HSE06-D3(BJ)//r²SCAN+rVV10 with a ωB97M-V cluster correction predicts that the etch step (*Si)2(*SiH)SiBr + Br2(g) → (*Si)2SiBr2 + *SiHBr (Br2 breaking the Si-Si dimer bond) on (2×1) Si(100) with one hydrogen atom chemisorbed on each atom of the surface dimers (supercell cross-section 1.18 nm²) (remark: not checked against measurements) has an adsorption energy before reaction (negative if bound) of -0.41 eV.
HSE06-D3(BJ)//r²SCAN+rVV10 predicts that the ligand transfer F* + SOCl2 → Cl* + SOFCl, which hands Cl to a top Si atom (originally bonded to 3 O and 1 F) on amorphous SiO2 with 4.1 F/nm² (1.45 nm^2 surface supercell) (remark: not checked against measurements; one patch of a glass that a learned potential made; the surface is metastable, as it has a lower form) has an adsorption energy before reaction (negative if bound) of -0.55 eV, a reaction energy (from the separated reactants to the separated products) of 0.45 eV, a reaction energy (from the separated reactants to the adsorbed products, before desorption) of 0.06 eV and a desorption energy of the gaseous product of 0.39 eV.
r²SCAN+rVV10 predicts that the ligand transfer Cl* + H(Me2amd) → Me2amd* + HCl (Me2amd = N,N'-dimethylacetamidinate), which hands Me2amd to a top Ga atom (originally bonded to 3 N and 2 Cl) on GaN(0001), with three Cl for every four top Ga atoms (1.05 nm² cell) (remark: not checked against measurements; the polar slab has an unscreened field) has an adsorption energy before reaction (negative if bound) of -0.46 eV, a reaction energy (from the separated reactants to the separated products) of 0.33 eV, a reaction energy (from the separated reactants to the adsorbed products, before desorption) of 0.62 eV and a reaction energy (from the separated reactants to the separated products, in the surface's lowest form found) of 0.21 eV.
HSE06-D3(BJ)//r²SCAN+rVV10 predicts that the ligand transfer F* + SiCl2(CH3)2 → Cl* + SiFCl(CH3)2, which hands Cl to a top Ga atom (originally bonded to 3 F and 2 O) on F-terminated β-Ga2O3(010) (11.6 F/nm²) (1.37 nm^2 surface supercell) (remark: not checked against measurements; the surface is metastable, as it has a lower form) has an adsorption energy before reaction (negative if bound) of -0.91 eV and a reaction energy (from the separated reactants to the adsorbed products, before desorption) of -1.20 eV.
r²SCAN+rVV10 predicts that the reaction Al(CH3)3(g) → Al(CH3)2* + CH3* (dissociative adsorption; Al(CH3)2 goes to the Sb atom and CH3 to the Ga atom) at two bonded surface atoms (bare Ga and bare Sb) on clean GaSb (110) (periodic surface cell, 1.58 nm²) (remark: not checked against measurements) has an adsorption energy before reaction (negative if bound) of -0.84 eV and a reaction energy (from the separated reactants to the product) of -1.07 eV.
RPBE//r²SCAN+rVV10 predicts that the reaction O-AlMe(OiPr)* + O3 → O-Al(OiPr)(CH2-OOOH)* (oxidant's insertion; following O-H* + AlMe2(OiPr) → O-AlMe(OiPr)* + CH4; the grafted Al is bonded to one O and one OH of the surface) on hydroxylated α-Al2O3 substrate, (0001) face, bridging OH site density 15.3 nm⁻² (periodic surface cell, 1.37 nm²) (remark: not checked against measurements; an electron probably moves on adsorption; its electronic state is in doubt; the surface has already gained unpaired spins) has an adsorption energy before reaction (negative if bound) of -0.10 eV.
HSE06-D3(BJ)//r²SCAN+rVV10 gives the ligand transfer F* + SnCl4 → Cl* + SnFCl3, which hands Cl to a top Al atom (originally bonded to 6 F) on α-AlF3(01-12) at the hexacoordinated surface site (1.92 nm^2 surface supercell) (remark: not checked against measurements) an adsorption energy before reaction (negative if bound) of -1.29 eV, a reaction energy (from the separated reactants to the separated products) of 0.68 eV, a reaction energy (from the separated reactants to the adsorbed products, before desorption) of -1.23 eV and a desorption energy of the gaseous product of 1.91 eV.
r²SCAN+rVV10 predicts that the reaction Al-N-H* + AlCl3 → Al-N-AlCl2* + HCl (next cycle's ligand exchange; following N-H* + AlMe3 → N-AlMe2* + CH4 and then N-AlMe2* + NH3 → N-AlMe(NH2)* + CH4 and then N-AlMe(NH2)* + NH3 → N-Al(NH2)2* + CH4; the grafted Al is bonded to one N and two NH2 of the surface) on (0001)-oriented beta-Si3N4 with surface concentrations of 6.0 NH2/nm2 and 6.0 NH/nm2 (slab area 1.50 nm² per cell) (remark: not checked against measurements) has an adsorption energy before reaction (negative if bound) of -2.79 eV, a reaction energy (from the separated reactants to the separated products) of -1.00 eV, a reaction energy (from the separated reactants to the adsorbed products, before desorption) of -1.92 eV and a desorption energy of the gaseous product of 0.93 eV.
ωB97M-V//r²SCAN+rVV10 gives the reaction CCl4(g) → CCl3* + Cl* (dissociative adsorption; CCl3 goes to the Sb atom and Cl to the Al atom) at two bonded surface atoms (bare Al and bare Sb) on clean AlSb (110) (periodic surface cell, 1.61 nm²) (remark: not checked against measurements) an adsorption energy before reaction (negative if bound) of -0.49 eV and a reaction energy (from the separated reactants to the product) of -2.70 eV.
rev-vdW-DF2//r²SCAN+rVV10 gives the reaction SiCl4 → SiCl3* + Cl* (dissociative adsorption) on unpassivated W(110) surface (periodic surface cell, 1.13 nm²) (remark: not checked against measurements) an adsorption energy before reaction (negative if bound) of -0.56 eV and a reaction energy (from the separated reactants to the product, at the best site found) of -3.25 eV.
r²SCAN+rVV10 predicts that the etch step (*Ge)2(*GeH)SiH + H2O2(g) → (*Ge)(*GeH)SiH(OH) + *Ge(OH) (H2O2 breaking the Si-Ge back bond) on Si0.5Ge0.5(100)-(2×1), with one H on each dimer atom (at the Si that starts bonded to H at 1.49, Ge at 2.38, Ge at 2.39 and Ge at 2.45 Å, whose 2.39 Å bond breaks, 1.22 nm² cell) (remark: not checked against measurements; one random arrangement of the alloy) has an adsorption energy before reaction (negative if bound) of -0.32 eV and a reaction energy (from the separated reactants to the product) of -3.75 eV.
rev-vdW-DF2//r²SCAN+rVV10 gives the reaction O-Ga(NMe2)2* + H2O → O-Ga(NMe2)(OH)* + HNMe2 (co-reactant's ligand exchange; following O-H* + Ga(NMe2)3 → O-Ga(NMe2)2* + HNMe2; the grafted Ga is bonded to one O and one OH of the surface) on hydroxylated ZnO (wurtzite) (0001), 5.6 bridging OH/nm^2 (periodic surface cell, 1.08 nm²) (remark: not checked against measurements; the polar slab has an unscreened field) an adsorption energy before reaction (negative if bound) of -1.20 eV, a reaction energy (from the separated reactants to the separated products) of -0.38 eV, a reaction energy (from the separated reactants to the adsorbed products, before desorption) of -0.54 eV and a desorption energy of the gaseous product of 0.16 eV.